DFT results

BrF$_{6}$K$_{3}$ (P2$_{1}$/c) / r²SCAN shifted to the HSE06 gap / onset of direct absorption at 1 per μm 5.04 eV / calculated onset above band gap 0.01 eV / onset of direct absorption at 10 per μm 5.13 eV / direct absorption at 589 nm 0.00 per μm / efficiency of an ideal solar cell 0.5 μm thick by direct absorption 0.0 %
Ni$_{2}$Se$_{6}$Ta$_{9}$ (P$\bar{6}$2m) / r2SCAN / unscreened plasma energy of free electrons 1.37 eV / least unscreened plasma energy over polarisations 0.58 eV / lowest plasmon 20.73 eV / sunlight absorbed by an opaque piece 51 % / daylight through a 10 nm film 30 % / width of hyperbolic range 0.00 eV
ScFe3C (Pm-3m) / r2SCAN / states at the Fermi level per eV per atom of its element (Sc 3d) 0.44 / states at the Fermi level per eV per atom of its element (Fe 3d) 0.81 / states at the Fermi level per eV per atom of its element (C 2p) 0.091
Al$_{2}$PtSiSr (I4mm) / r2SCAN / nearest neighbours (Pt–Al) 2.50 Å / nearest neighbours (Pt–Si) 2.51 Å / nearest neighbours (Sr–Si) 3.17 Å
As$_{3}$Sr$_{2}$ (Pnna) / r²SCAN+rVV10 / nearest neighbours (As–As) 2.47 Å / nearest neighbours (Sr–As) 3.11 Å
Fr2TaF7 (C2/c) / r2SCAN / field gradient Vzz (Fr) 14.9 ×10²¹ V/m² / field gradient's asymmetry (Fr) 0.56 / field gradient Vzz (Ta) -17.5 ×10²¹ V/m² / field gradient's asymmetry (Ta) 0.84 / quadrupole coupling size (Ta) 1345 MHz / highest NQR line (Ta) 266 MHz
MnTa$_{2}$V (P4/mmm) / r2SCAN / electrons per atom (filled shells, Ta 5d) 4.1 / band centre from the Fermi level (filled shells, Ta 5d) -2.30 eV / electrons per atom (filled shells, V 3d) 3.9 / band centre from the Fermi level (filled shells, V 3d) -1.50 eV / electrons per atom (filled shells, Mn 3d) 6.0 / band centre from the Fermi level (filled shells, Mn 3d) -1.76 eV
Ag$_{2}$KPSSe$_{3}$ (Cm) / r²SCAN+rVV10 shifted to the HSE06 gap / refractive index at long wavelengths 2.49 / electronic permittivity 6.19 / refractive index at 589 nm 2.70 / birefringence at long wavelengths 0.208 / birefringence at 589 nm 0.254 / onset of direct absorption at 1 per μm 2.66 eV
F$_{6}$FeRe (C2/m) / r²SCAN+U / hole mass (along b) 5.9 m_e / hole mass (at 8° from c) 6.4 m_e / hole mass (at 8° from the normal to the bc plane) 13 m_e
rhombohedral Rb<sub>3</sub>KVCl<sub>6</sub> (R-3c) / r²SCAN+U+rVV10 / energy above hull 0.0 meV/atom / density 2.89 g/cm³
GaMnRh (P6$_{3}$/mmc) / r2SCAN / states at the Fermi level per eV per atom of its element (Mn 3d) 0.31 / states at the Fermi level per eV per atom of its element (Rh 4d) 0.42 / states at the Fermi level per eV per atom of its element (Ga 4s) 0.031 / states at the Fermi level per eV per atom of its element (Ga 4p) 0.29
Au$_{2}$Bi$_{2}$PtSn$_{2}$ (C2/m) / r2SCAN / nearest neighbours (Pt–Sn) 2.71 Å / nearest neighbours (Pt–Bi) 2.77 Å / nearest neighbours (Au–Sn) 2.84 Å
CaRh$_{2}$Sn (Fm$\bar{3}$m) / r2SCAN / electrons per atom (filled shells, Rh 4d) 8.7 / band centre from the Fermi level (filled shells, Rh 4d) -2.50 eV / electrons per atom (filled shells, Sn 5s) 1.4 / band centre from the Fermi level (filled shells, Sn 5s) -8.37 eV / electrons per atom (filled shells, Sn 5p) 2.9 / band centre from the Fermi level (filled shells, Sn 5p) -3.74 eV
Ba$_{2}$GaMg$_{3}$ (R$\bar{3}$m) / r2SCAN / absorption of a small sphere in water (400 to 700 nm) 25 μm²/μm³ / absorption of a small sphere in water (700 to 1350 nm) 6.0 μm²/μm³
AgMg$_{3}$Pt$_{2}$Y$_{3}$ (P$\bar{6}$2m) / r2SCAN / unscreened plasma energy of free electrons 3.75 eV / least unscreened plasma energy over polarisations 2.97 eV / lowest plasmon 12.15 eV / plasmonic quality −ε1/ε2 at 633 nm 0.27 / sunlight absorbed by an opaque piece 35 % / daylight through a 10 nm film 27 %
Sc6P5Se (C2/m) / r2SCAN / mean Bader charge (Sc) 1.71 e / mean Bader charge (P) -1.77 e / mean Bader charge (Se) -1.37 e
NiPt$_{2}$Rh (Cmmm) / r2SCAN / sizes of spin moments (with spin-orbit coupling, Ni) 1.08 μB / sizes of spin moments (with spin-orbit coupling, Rh) 0.32 μB / sizes of spin moments (with spin-orbit coupling, Pt) 0.20 μB / net spin moment (with spin-orbit coupling) 1.70 μB per formula unit
Cs2CuH4F10 (P21/c) / r2SCAN / mean Bader charge (Cs) 0.96 e / mean Bader charge (Cu) 1.84 e / mean Bader charge (H) 0.75 e / mean Bader charge (F) -0.67 e
CrP5O15 (Pc) / r²SCAN+U+rVV10 / hole mass (along a) 2.5 m_e
BPN3H9 (P21/c) / HSE06 / calculated least direct gap 6.62 eV / calculated band gap with spin-orbit coupling 6.62 eV
Bi$_{2}$NaO$_{6}$Rh (R3) / r2SCAN / mean Bader charge (Na) 0.87 e / mean Bader charge (Bi) 2.14 e / mean Bader charge (Rh) 1.51 e / mean Bader charge (O) -1.11 e
Pt$_{8}$Sc (I4/mmm) / r2SCAN / volume 15.5 Å³/atom
B$_{6}$Ta$_{2}$Yb (P6/mmm) / r2SCAN / interband ε2 (0.5 eV) 82 / interband ε2 (0.75 eV) 56 / interband ε2 (1 eV) 47 / interband ε2 (1.25 eV) 35 / interband ε2 (1.5 eV) 24 / interband ε2 (2 eV) 19
AlS$_{3}$Y (Ama2) / r²SCAN+rVV10 shifted to the HSE06 gap / refractive index at 589 nm (along a) 2.29 / refractive index at 589 nm (along b) 2.21 / refractive index at 589 nm (along c) 2.30